Computed values

gas-phase reaction In(vinyl)Cl2 → InHCl2 + C2H2
functional: transition-state theory on ωB97M-V//PBE0-D3(BJ)
remark: not checked against measurements
log10[k∞(200 °C)/s⁻¹]: -15.2
log10[k∞(300 °C)/s⁻¹]: -10.1
log10[k∞(400 °C)/s⁻¹]: -6.6

gas-phase reaction GeMe3(OiPr) → GeMe3(OH) + propene
functional: transition-state theory on CCSD(T)//PBE0-D3(BJ)
remark: not checked against measurements
log10[k∞(200 °C)/s⁻¹]: -15.5
log10[k∞(300 °C)/s⁻¹]: -10.4
log10[k∞(400 °C)/s⁻¹]: -6.8

gas-phase reaction Zr(NMe2)3(OMe) → ZrH(NMe2)3 + HCHO
functional: transition-state theory on ωB97M-V//PBE0-D3(BJ)
remark: not checked against measurements; the saddle lies below the separated products
log10[k∞(200 °C)/s⁻¹]: -13.5
log10[k∞(300 °C)/s⁻¹]: -8.8
log10[k∞(400 °C)/s⁻¹]: -5.5

gas-phase reaction AlMe2(OiPr) → AlMe2(OH) + propene
functional: transition-state theory on r2SCAN-D4//PBE0-D3(BJ)
remark: not checked against measurements
log10[k∞(200 °C)/s⁻¹]: -13.5
log10[k∞(300 °C)/s⁻¹]: -8.8
log10[k∞(400 °C)/s⁻¹]: -5.4

gas-phase reaction As(OtBu)3 → As(OH)(OtBu)2 + Me2C=CH2
functional: transition-state theory on r2SCAN-D4//PBE0-D3(BJ)
remark: not checked against measurements
log10[k∞(200 °C)/s⁻¹]: -7.4
log10[k∞(300 °C)/s⁻¹]: -3.6
log10[k∞(400 °C)/s⁻¹]: -1.0

gas-phase reaction ZnH(NMe2) → ZnH2 + MeN=CH2
functional: transition-state theory on ωB97M-V//PBE0-D3(BJ)
remark: not checked against measurements
log10[k∞(200 °C)/s⁻¹]: -5.9
log10[k∞(300 °C)/s⁻¹]: -2.4
log10[k∞(400 °C)/s⁻¹]: 0.0

gas-phase reaction Be(NEtMe)2 → BeH(NEtMe) + MeN=CHMe
functional: transition-state theory on ωB97M-V//PBE0-D3(BJ)
remark: not checked against measurements; the saddle lies below the separated products
log10[k∞(200 °C)/s⁻¹]: -4.5
log10[k∞(300 °C)/s⁻¹]: -1.4
log10[k∞(400 °C)/s⁻¹]: 0.8

gas-phase reaction Be(OEt)2 → Be(OH)(OEt) + C2H4
functional: transition-state theory on ωB97M-V//PBE0-D3(BJ)
remark: not checked against measurements
log10[k∞(200 °C)/s⁻¹]: -16.3
log10[k∞(300 °C)/s⁻¹]: -11.1
log10[k∞(400 °C)/s⁻¹]: -7.3

gas-phase reaction Mo(NEtMe)5 → MoH(NEtMe)4 + MeN=CHMe
functional: transition-state theory on ωB97M(2)//PBE0-D3(BJ)
remark: not checked against measurements
log10[k∞(200 °C)/s⁻¹]: -0.2
log10[k∞(300 °C)/s⁻¹]: 2.1
log10[k∞(400 °C)/s⁻¹]: 3.7

gas-phase reaction Nb(NtBu)(NEt2)3 → Nb(NtBu)H(NEt2)2 + EtN=CHMe
functional: transition-state theory on ωB97M-V//PBE0-D3(BJ)
remark: not checked against measurements; the saddle lies below the separated products
log10[k∞(200 °C)/s⁻¹]: -5.2
log10[k∞(300 °C)/s⁻¹]: -2.0
log10[k∞(400 °C)/s⁻¹]: 0.2

gas-phase reaction TiCl3(OiPr) → TiHCl3 + Me2CO
functional: transition-state theory on PBE0-D3(BJ)
remark: not checked against measurements; the saddle lies below the separated products; a structure keeps a stray imaginary mode
log10[k∞(200 °C)/s⁻¹]: -9.7
log10[k∞(300 °C)/s⁻¹]: -5.7
log10[k∞(400 °C)/s⁻¹]: -2.8

gas-phase reaction GaH2Br → GaH + HBr
functional: transition-state theory on CCSD(T)//PBE0-D3(BJ)
remark: not checked against measurements
log10[k∞(200 °C)/s⁻¹]: -9.7
log10[k∞(300 °C)/s⁻¹]: -5.5
log10[k∞(400 °C)/s⁻¹]: -2.6

gas-phase reaction TiCl3(OEt) → TiCl3(OH) + C2H4
functional: transition-state theory on CCSD(T)//PBE0-D3(BJ)
remark: not checked against measurements
log10[k∞(200 °C)/s⁻¹]: -12.3
log10[k∞(300 °C)/s⁻¹]: -7.7
log10[k∞(400 °C)/s⁻¹]: -4.5

gas-phase reaction SnCl3(NHiPr) → SnHCl3 + HN=CMe2
functional: transition-state theory on CCSD(T)//PBE0-D3(BJ)
remark: not checked against measurements
log10[k∞(200 °C)/s⁻¹]: -11.1
log10[k∞(300 °C)/s⁻¹]: -6.9
log10[k∞(400 °C)/s⁻¹]: -3.8

the gas-phase reaction SnH3(OiPr) → SnH4 + Me2CO
functional: transition-state theory on ωB97M(2)//PBE0-D3(BJ)
remark: not checked against measurements
log10[k∞(200 °C)/s⁻¹]: -10.7
log10[k∞(300 °C)/s⁻¹]: -6.6
log10[k∞(400 °C)/s⁻¹]: -3.6

gas-phase reaction BMe2(OEt) → BMe2(OH) + C2H4
functional: transition-state theory on ωB97M-V//PBE0-D3(BJ)
remark: not checked against measurements
log10[k∞(200 °C)/s⁻¹]: -16.2
log10[k∞(300 °C)/s⁻¹]: -11.0
log10[k∞(400 °C)/s⁻¹]: -7.3

gas-phase reaction TaEtCl4 → TaHCl4 + C2H4
functional: transition-state theory on PBE0-D3(BJ)
remark: not checked against measurements; the saddle lies below the separated products
log10[k∞(200 °C)/s⁻¹]: 0.0
log10[k∞(300 °C)/s⁻¹]: 2.3
log10[k∞(400 °C)/s⁻¹]: 3.9

gas-phase reaction ZnCl(NEt2) → ZnHCl + EtN=CHMe
functional: transition-state theory on CCSD(T)//PBE0-D3(BJ)
remark: not checked against measurements
log10[k∞(200 °C)/s⁻¹]: -5.9
log10[k∞(300 °C)/s⁻¹]: -2.5
log10[k∞(400 °C)/s⁻¹]: 0.0

gas-phase reaction BiH2Et → BiH + C2H6
functional: transition-state theory on r2SCAN-D4//PBE0-D3(BJ)
remark: not checked against measurements; a structure keeps a stray imaginary mode; the products need a change of spin
log10[k∞(200 °C)/s⁻¹]: -2.1
log10[k∞(300 °C)/s⁻¹]: 0.6
log10[k∞(400 °C)/s⁻¹]: 2.6

gas-phase reaction Ti(NEt2)4 → TiH(NEt2)3 + EtN=CHMe
functional: transition-state theory on ωB97M(2)//PBE0-D3(BJ)
remark: not checked against measurements
log10[k∞(200 °C)/s⁻¹]: -8.2
log10[k∞(300 °C)/s⁻¹]: -4.6
log10[k∞(400 °C)/s⁻¹]: -1.9

gas-phase reaction PH2(NHtBu) → PH2(NH2) + Me2C=CH2
functional: transition-state theory on ωB97M-V//PBE0-D3(BJ)
remark: not checked against measurements
log10[k∞(200 °C)/s⁻¹]: -19.0
log10[k∞(300 °C)/s⁻¹]: -13.2
log10[k∞(400 °C)/s⁻¹]: -9.1

the gas-phase reaction InMe2(NEtMe) → InMe2(NHMe) + C2H4
functional: transition-state theory on PBE0-D3(BJ)
remark: not checked against measurements
log10[k∞(200 °C)/s⁻¹]: -14.9
log10[k∞(300 °C)/s⁻¹]: -9.9
log10[k∞(400 °C)/s⁻¹]: -6.5

the gas-phase reaction BH2F → BH + HF
functional: transition-state theory on CCSD(T)//PBE0-D3(BJ)
remark: not checked against measurements
log10[k∞(200 °C)/s⁻¹]: -38.2
log10[k∞(300 °C)/s⁻¹]: -29.0
log10[k∞(400 °C)/s⁻¹]: -22.6

gas-phase reaction BiH2(iPr) → BiH3 + propene
functional: transition-state theory on PBE0-D3(BJ)//ωB97M-V
remark: not checked against measurements
log10[k∞(200 °C)/s⁻¹]: -9.1
log10[k∞(300 °C)/s⁻¹]: -5.1
log10[k∞(400 °C)/s⁻¹]: -2.3